Computed values

| Formula | Space group | Functional | G [GPa] | Young's modulus of elasticity [GPa] |
|---|---|---|---|---|
| Rh3S8 | R-3 | r2SCAN meta-GGA | 64 | 161 |
| ordered Sn0.75Ge0.25O2 | Immm, No. 71 | r2SCAN+rVV10 | 101 | 263 |
| LiSc2O3 | Immm | r2SCAN meta-GGA | 111 | 270 |
| Lu4O9Sr3 | R32, No. 155 | r2SCAN+rVV10 | 58 | 151 |
| SrCu5P2 | R-3m | r2SCAN meta-GGA | 19 | 54 |
| MnPt2Se6 | P-31m, No. 162 | r2SCAN meta-GGA | 16 | 40 |
| Sc3GaO6 | Ia-3 | r2SCAN meta-GGA | 82 | 216 |
| Zr3O3N2 | Cmcm | r2SCAN meta-GGA | 74 | 196 |
| Nb2Te4O13 | Pc | r2SCAN meta-GGA | 30 | 74 |
| PdGeTe4 | P2/m | r2SCAN+rVV10 | 28 | 73 |
| Ta4FeGe | P4/nbm | r2SCAN meta-GGA | 120 | 303 |
| ZnAlSbTe | Pca21 | DFT (PBEsol) | 26 | 66 |
| YCu3Cr4O12 | Im-3 | r2SCAN+U | 114 | 295 |
| Cd2Ru2O7 | Fd-3m | r2SCAN meta-GGA | 90 | 231 |
| CoV7 | Im-3m, No. 229 | r2SCAN meta-GGA | 26 | 76 |
| As4BeCdGe2 | I-4, No. 82 | r2SCAN+rVV10 | 42 | 104 |
| B4OsTi3 | Amm2, No. 38 | r2SCAN meta-GGA | 198 | 473 |
| ordered ZnTe0.25Se0.75 | I-42m, No. 121 | r2SCAN meta-GGA | 29 | 74 |
| EuO4Y2 | Fd-3m, No. 227 | r2SCAN meta-GGA | 46 | 123 |
| N4SrZr3 | R-3m, No. 166 | r2SCAN meta-GGA | 141 | 344 |
| Ag3Na8 | R-3m, No. 166 | r2SCAN+rVV10 | 5 | 14 |
| AuGaO2 | P6_3/mmc, No. 194 | r2SCAN meta-GGA | 60 | 162 |
| NTaTi | P3m1, No. 156 | DFT (PBEsol) | 130 | 332 |
| CaTe4Y2 | C2/m, No. 12 | r2SCAN meta-GGA | 21 | 51 |